Calculated properties

* CH3CC on the (111) surface of molybdenum: rev-vdW-DF2 d(C_ads–Mo_surf), shortest 2.14 Å, longest intra-adsorbate C-C bond length 1.53 Å, maximum C–H bond distance in the adsorbate 1.14 Å